Simulation summary

r2SCAN predicts that AlCmO3 (space group R-3c) has an absolute local spin moment on curium including SOC of 6.26 Bohr magnetons.
r2SCAN+rVV10 gives Ag2Br8CeSn (space group P2/m, no. 10) a magnitude of ms(Ce) with SOC of 0.76 Bohr magnetons and a total spin magnetization with SOC of 0.73 μB per formula unit.
r2SCAN predicts that CuF6Te (space group P-1, no. 2) has a magnitude of ms(Cu) with SOC of 0.74 Bohr magnetons.
r2SCAN predicts that Fe2PtW (space group P4/mmm, no. 123) has a magnitude of ms(Fe) with SOC of 2.47 Bohr magnetons.
r2SCAN+rVV10 predicts that Y6CoI10 (space group P-1) has a magnitude of ms(Co) with SOC of 0.50 Bohr magnetons and a total spin magnetization with SOC of 1.00 μB per formula unit.
r2SCAN+U gives Br8CdTl2U (space group P2/m, no. 10) a magnitude of ms(U) with SOC of 1.84 Bohr magnetons and a total spin magnetization with SOC of 1.90 μB per formula unit.
r2SCAN predicts that NiRhSnTi (space group I-4m2, no. 119) has a magnitude of ms(Ti) with SOC of 0.22 Bohr magnetons, a magnitude of ms(Ni) with SOC of 0.57 Bohr magnetons, a magnitude of ms(Rh) with SOC of 0.20 Bohr magnetons and a total spin magnetization with SOC of 1.02 μB per formula unit.
r2SCAN predicts that Ba2AgWO6 (space group C2/m) has a magnitude of ms(Ag) with SOC of 0.39 Bohr magnetons.
r2SCAN+rVV10 predicts that Na3Ba2US6 (space group C2/m) has a magnitude of ms(U) with SOC of 1.10 Bohr magnetons.
r2SCAN predicts that N4UZr3 (space group P2/c, no. 13) has a magnitude of ms(U) with SOC of 0.98 Bohr magnetons.
r2SCAN+rVV10 predicts that K2NpSe4Tl (space group P2/m, no. 10) has a magnitude of ms(Np) with SOC of 3.25 Bohr magnetons.
r2SCAN gives AlPtTi2 (space group P4/mmm, no. 123) a magnitude of ms(Ti) with SOC of 0.65 Bohr magnetons.